LaY2AlC in P4/mmm, #123 by r²SCAN+SOC => mean density of states in a window of roughly ±0.4 eV centred on E_F 0.466 states/eV per atom
V3MoMn4 in Pmmm, #47 by r2SCAN => a-axis length 2.890 Å, cell length b 4.088 Å, c-axis lattice parameter 8.164 Å, ρ_calc 8.066 g/cm³, mean NN distance 2.474 Å, avg. distance from Mo to its 8 NNs 2.519 Å
NbCuTe2 in P21/m, #11, (010) surface plane, 3.8 Å slab by r²SCAN+SOC => IP 4.45 eV
gallium mononitride, substitutional Na impurity at the Ga site (NaGa), site fraction 1/18 by PBEsol+SOC => net μ_spin per cell 1.999 μ_B, highest spin moment of any atom 0.259 μ_B, max. abs. orbital moment on a single atom 0.000 μ_B
FeAsTe in P21/c, (010) surface, 6.0 Å film by HSEsol => CBM depth below vacuum 4.60 eV
MgY2Te4 in I41/amd, Cu substituting for Mg, 1 in 4 by PBEsol => a-axis length 8.665 Å, c-axis lattice parameter 12.40 Å, average distance from the dopant site to its 4 nearest neighbors 2.601 Å, relative change in mean atomic volume -2.518 %
ScZr7 in Immm, #71 by r2SCAN => mean density of states in a window of roughly ±0.2 eV centred on E_F 0.656 states/eV per atom
Cu2TeSe3 in Cc, #9 by PBEsol => ΔH_f -0.03 eV/atom